Simulation summary

compound & system & theory & remark & smallest bonded Pt–Pt distance [Å] & upper end of the Pt–Pt bond-length range [Å] & Pt–O(ads) bond length [Å] \\
\hline
pristine platinum (111) substrate & surface Pt atom (bonded to 9 Pt, and to O of the adsorbate; 0.1 Å above the adsorbate-free surface's top heavy atom; one of 3 alike) beside the adsorbed product of the step OH* → O* + H* (earlier: OH is adsorbed alone), adsorbed at an areal density of 0.94/nm² & r2SCAN+rVV10 & the program warned about the relaxation's electronic state; the product may have lower forms & 2.71 & 2.97 & 2.03 \\